Simulation summary

r²SCAN predicts that the S_i defect in palladium in Fm-3m (lowest-energy site, S coordinated by 6 Pd) (remark: run without spin, though r2SCAN would give the crystal moments) has a Bader charge on S of -0.02 e and a Bader atomic volume of sulfur of 10.4 Å3.
r2SCAN on r2SCAN+rVV10 geometries gives an S atom (bonded to 4 Mo of the surface) of reacted H2S (split into S (on Mo) and 2 × H (on Mo)) on bare Mo(110) (coverage 0.89 per nm²) (remark: other products may be lower) a ground-state q_Bader(S) of -0.88 e, a Bader charge of S with the core hole (hole charge included) of -0.66 e and a screening electrons gained by the adsorbate with the core hole (Bader count, which overstates charge transfer) of 0.79.
r2SCAN on r2SCAN+rVV10 geometries predicts that an S atom (bonded to O and 2 Cl) of gaseous thionyl chloride (SOCl2) (isolated, in vacuum) has a ground-state q_Bader(S) of 1.71 e and a Bader charge of S with the core hole (hole charge included) of 1.42 e.
r2SCAN on r2SCAN+rVV10 geometries predicts that an S atom (bonded to H and C, and to Al of the surface) of intact adsorbed EtSH on pristine Al(111) (adsorbate coverage of 0.91 per nm²) has a ground-state q_Bader(S) of -0.16 e, a Bader charge of S with the core hole (hole charge included) of -0.24 e and a screening electrons gained by the adsorbate with the core hole (Bader count, which overstates charge transfer) of 0.63.